formula  symmetry  functional  density of states within about 0.2 eV of the Fermi energy [states/eV per atom]  Hill-averaged shear modulus G$_{H}$ [GPa]  E$_{Hill}$ [GPa]  elastic constant C$_{11}$ [GPa]  elastic constant C$_{12}$ [GPa]  elastic constant C$_{13}$ [GPa]
HfTi$_{2}$N$_{3}$  P-3m1  GGA-PBE  0.366  170.5  420.3  475.6  129.6  171.7